First-principles data

According to r2SCAN + spin-orbit coupling, trigonal CdCsAsCl₆ (P312, No. 149) has a VB spin splitting of 1 meV and a conduction-band spin splitting of 160 meV.

According to r²SCAN, Zn9Ga2Al (P4/mmm) has a bare plasma frequency ωpl of 10.58 eV, a vF,rms of 15.2 ×10⁵ m/s, a resistivity–mean free path product (ρλ) of 6.88 ×10⁻¹⁶ Ω m², a min. plasma freq. of 10.04 eV, a largest principal plasma frequency of 10.84 eV and a ρ × λ (best axis) of 6.58 ×10⁻¹⁶ Ω m².

According to r2SCAN+U, orthorhombic rubidium tetrafluoroferrate(III) (Pmmn, No. 59) has a magnetic moment per atom of 0.00 μ_B/atom.

At the r²SCAN level, Ti2TaB (Cmcm) shows a mean Bader atomic volume of titanium of 10.7 Å^3, a mean Bader atomic volume of tantalum of 21.0 Å^3 and a mean Bader atomic volume of boron of 14.3 Å^3.